Calculated properties

With r2SCAN, we obtain for Au4 In1 Y5 [P4/mmm, #123] a reflectance (λ = 450 nm) of 41 %, a reflectance (λ = 550 nm) of 45 %, a reflectance (λ = 633 nm) of 50 % and a reflectance (λ = 650 nm) of 51 %.